compound & symmetry & system & theory & remark & result \\
\hline
In₀.₂₅Ga₀.₇₅N (101̄0) surface, otherwise clean & - & reaction Mg(C5H5)2(g) + NH2* → NH(MgC5H5)* + C5H6(g) (exchange with a surface group; the two bonds swap partners) at a surface Ga atom, a neighbouring N bears H, 1.39 nm² cell & r2SCAN+rVV10 & one random arrangement of the alloy & zero-point correction to ΔE_rxn, from the separated reactants to the separated products -0.04 eV \\
reaction Ti(N(CH3)2)* → Ti(CH3NCH2)* + H* on Al-terminated Al3Ti(110) & - & - & r2SCAN+rVV10//rev-vdW-DF2 & this method puts whole depositions too far uphill; the program warned about an electronic state & ΔE_rxn (species adsorbed separately) 0.14 eV \\
amorphous In-Ga-Zn oxide (In:Ga:Zn = 2:1:1) & - & O atom (bonded to 2 In and 1 Ga; 3.58 Å from the defect) at an O vacancy (charge +2; the missing O was bonded to 1 In, 1 Ga and 2 Zn; nearest metals Zn at 1.9 Å, Ga at 2.0 Å, In at 2.0 Å, Zn at 2.7 Å and Zn at 3.7 Å) & LAK on r2SCAN geometries & such values missed their lab check; a learned potential made the glass; includes a lasting rearrangement of the glass & C_Q (e²qQ/h) of ¹⁷O 2.83 MHz \\
*CH₃CHC → *CH₂CHC + *H on Mo₃Si(110) (Si-terminated) & - & - & rev-vdW-DF2 & - & carbon-hydrogen distance in the activated complex (bond being broken) 1.71 angstrom; TS imaginary mode frequency with a frozen slab (absolute value) 631 1/cm; net atomic Bader charges summed over the adsorbate in the transition state -1.52 e; ZPE(TS) − ZPE(reactant state) -0.16 eV \\
TiBr₂_ads → TiBr_ads + Br_ads on silicon-terminated TiSi₂(111) with the C54 structure & - & - & rev-vdW-DF2 & this method puts whole depositions too far uphill & ΔE_rxn (species adsorbed separately) 0.16 eV \\
wurtzite Al0.75Sc0.25N with La on 8.33% of the cation sites & - & (0001) film at -1% biaxial strain, one quasi-random Al32Sc12La4N48 cell, uniform polarization reversal through the layered hexagonal structure & r²SCAN & the same calculation in r2SCAN+rVV10 missed its lab check; real films switch at far lower fields & Ec (intrinsic, max. path slope, forward) 34.5 MV/cm; homogeneous-switching coercive field from the path's steepest slope, backward 32.9 MV/cm \\
4H-SiC (P63mc) doped with boron to 3.0×10²¹ cm⁻³ (6.25% of the carbon sites) & - & periodic array of neutral dopants, site beside 4 Si (quasi-cubic), at the undoped r2SCAN lattice, site symmetry 3m, no spin-orbit coupling & TASK on r2SCAN geometries & not checked against measurements; another form is close in energy, and other methods may prefer it; its carriers are neither clearly free nor bound; the valence band edge is ill-defined & calculated average position of the spin-majority impurity-derived gap band with respect to the valence band top 0.07 eV; calculated in-gap impurity band minimum above the VBM (majority spin) -0.34 eV; calculated highest energy of the dopant-induced gap band in the majority spin channel with respect to the VBM 0.64 eV; filling fraction of the dopant-induced majority-spin band in the gap 79 %; degree of localisation on B of the majority-spin impurity band in the gap 24 %; contribution of the atoms neighboring B to the majority-spin in-gap impurity band 25 % \\
gaseous NbI3 & - & - & PBE0-D3(BJ) & - & broken-symmetry (BS) singlet energy referenced to the triplet 26.7 kJ/mol \\
hydroxylated α-cristobalite SiO₂(101) with 4.9 single silanols per nm² & - & reaction O-MoCl4* + Si2H6 → O-MoHCl3* + SiH2(SiH3)Cl (ligand swap with a co-reactant; following O-H* + MoCl5 → O-MoCl4* + HCl; the grafted Mo is bonded to one O of the surface), 1.63 nm² cell & transition-state theory on HSE06-D3(BJ)//r2SCAN+rVV10 & not checked against measurements & log10 r (r in s⁻¹ per free site), from the gas phase at 1 Torr and 100 °C -3.0; log10 r (r in s⁻¹ per free site), from the gas phase at 1 Torr and 200 °C -2.1; log10 r (r in s⁻¹ per free site), from the gas phase at 1 Torr and 300 °C -1.5; log10 r (r in s⁻¹ per free site), from the gas phase at 1 Torr and 400 °C -1.0; common logarithm of the rate constant in s⁻¹ for the adsorbed reactant to cross the barrier at 100 °C 2.2; common logarithm of the rate constant in s⁻¹ for the adsorbed reactant to cross the barrier at 200 °C 4.1 \\
gaseous AlCl2(NHtBu) & - & name: (tert-butylamido)dichloroaluminium & ωB97M-V//ωB97X-D3(BJ) & - & vertical ionisation energy (VIE) 9.23 eV \\
HfZrO₄ & Pc, #7 & vacancy-Al pair (V_O–Al_Zr), polar orthorhombic phase, Hf and Zr in alternate (001) planes, charge +1, on the O site with 2 Zr at 2.04 to 2.16 Å and 1 Hf at 2.13 Å & r²SCAN & such values missed their lab check & oxygen 1s initial-state core-level shift (CLS) in binding energy with respect to the pristine crystal, for the one atom with the lower value among 2 inequivalent types 5.1 Å from the center of the defect 0.30 eV; initial-state ΔEB(O 1s) w.r.t. perfect crystal (one atom at r = 5.1 Å from defect center, higher-valued of 2 site types at this r) 0.41 eV \\
hydrogenated amorphous carbon (a-C:H) with 36% H (modelled as C96H54) & - & one H2O molecule, at one cell's lowest site, centred 2.15 Å from the nearest atom of the undisturbed glass, closest contact H to C 2.06 Å, at rest & r2SCAN+rVV10 & the glass is a bond-switching model; for the intact gas, which may also react with the glass & molecular Bader charge -0.04 e; maximum bond length in the molecule 0.975 angstrom; largest single-atom displacement of the glass network 0.08 angstrom; strain energy stored in the glass 0.03 eV \\
wurtzite ZnO alloyed with Mg at 33.3% of the cation sites & - & (0001) film at +1% biaxial strain, one quasi-random Zn32Mg16O48 cell & DFT-LDA & not checked against measurements & vL along c at constant D 6.65 km s⁻¹ \\
F on O's site in amorphous Ga-Zn oxide (Ga:Zn = 1:1) & - & at an O site originally bonded to Ga at 1.80 Å, Ga at 1.83 Å, Zn at 1.95 Å, Fermi level at the conduction band minimum, against ½F2 and ½O2 & HSE & a learned potential made the glass; not checked against measurements; one site in one model & formation energy in charge state +1 -0.19 eV; formation energy in charge state -1 0.66 eV \\
diamond cubic Si & Fd-3m & interstitial H, net spin 0 μB at charge +1 and 1 μB at charge 0 & HSE & one charge is never the lowest (negative U); such values missed their lab check & spectral width of the emission at T = 0 K (e⁻ capture, initial q = +1) 0.09 eV; spectral width of the emission at T = 0 K (h⁺ capture, initial q = 0) 0.09 eV \\
the gas-phase reaction As(NiPr2)3 → As(NHiPr)(NiPr2)2 + propene & - & - & transition-state theory on r2SCAN-D4//PBE0-D3(BJ) & not checked against measurements & base-10 logarithm of the high-pressure limiting rate constant (in s⁻¹) at 200 °C -14.0; base-10 logarithm of the high-pressure limiting rate constant (in s⁻¹) at 300 °C -9.2; base-10 logarithm of the high-pressure limiting rate constant (in s⁻¹) at 400 °C -5.8 \\
clean AlN(101̄0) & - & reacted iPrOH (split into C3H7O (on Al) and H (on N)), coverage 1.08 per nm² & r2SCAN on r2SCAN+rVV10 geometries & other products may be lower & change in vacuum level on adsorption (after minus before) -0.19 eV \\
yttrium–tungsten neutral-atom pair in isolation & - & lowest electronic state found, head-on collision, by centre-of-mass energy & scalar-relativistic CCSD(T) & not checked against measurements; lacks spin-orbit coupling, which matters here & closest-approach distance at 3 eV 1.774 angstrom; closest-approach distance at 10 eV 1.615 angstrom; closest-approach distance at 30 eV 1.419 angstrom; closest-approach distance at 100 eV 1.170 angstrom \\
initially bare Ru(0001), after adsorbing 11.9 F per nm² & - & reaction 1/2 F2(g) → F(surface), 0.76 nm² cell & r2SCAN+rVV10 & this method missed its lab check & mean energy of reaction for building up this coverage from zero -3.17 eV; coverage-averaged reaction energy, 7.9 nm⁻² → this coverage -2.96 eV \\
wurtzite GaN & P63mc & interstitial Co, charge +1, spin 1, about C3v symmetry, nucleus: Co with 6 N at 2.13 to 2.41 Å and 6 Ga at 2.26 to 2.56 Å, part of the defect and with the most spin & r2SCAN on HSE06 geometries & transition-metal guests' couplings missed their lab check; the orbital term is left out, and may be large; in a test radical the isotropic part was over 25% off the all-electron value & ⁵⁹Co isotropic hyperfine parameter a -124 MHz; anisotropic ⁵⁹Co hyperfine parameter b (A∥ = a + 2b) -13.4 MHz \\
clean CoSi₂(111) surface with Si–Co–Si trilayer termination & - & surface Co atom (bonded to 7 Si, and to Al of the adsorbate; 0.6 Å below the adsorbate-free surface's top heavy atom) beside intact adsorbed AlMe2(OiPr), coverage 0.91 per nm² & r2SCAN ΔSCF on r2SCAN+rVV10 geometries & its lab check passed, but had no case like this; its calibration, in a metal, may not carry over; at best metastable, as a reacted form is lower & Co 2p3/2 binding energy (referenced to the Fermi level, calibrated to one measured line) 778.52 eV \\
wurtzite ZnO alloyed with Mg at 50% of the cation sites & - & (0001) film at +1% biaxial strain, one quasi-random Zn24Mg24O48 cell, single domain & DFT-LDA & not checked against measurements & stiffness tensor element c11 207 GPa; stiffness tensor element c12 119 GPa; stiffness tensor element c13 110 GPa; stiffness tensor element c33 160 GPa; stiffness tensor element c44 49 GPa \\
adsorbate-free Si(001)-(2×1) & - & reaction SnH4(g) → SnH3* + H* (dissociative adsorption) at the two atoms of one dimer (bare Ge and bare Ge), 2.36 nm² cell & RPBE//r2SCAN+rVV10 & not checked against measurements & ΔE_ads before reaction (negative if bound) -0.11 eV; energy of reaction, from isolated reactants to product -1.24 eV \\
amorphous InGaZnO4 of low density (5.24 g/cm³) & - & In atom (with a share of the trapped electrons; neighbours O at 2.06, 2.09 and 2.25 Å; nearest metal In at 2.76 Å; 2.13 Å from the defect) at an O vacancy holding one H (charge -1; as H on metal; the missing O was bonded to 2 In and 2 Zn; nearest metals In at 1.5 Å, In at 2.1 Å, Zn at 2.5 Å, Zn at 2.6 Å and Ga at 3.9 Å) & r²SCAN & a learned potential made the glass; metals trap two of the electrons, and in HSE06 such forms are almost never as stable as charge +1 & excess s-electron population in the atomic sphere over that of the same atom in the absence of the defect 0.13 \\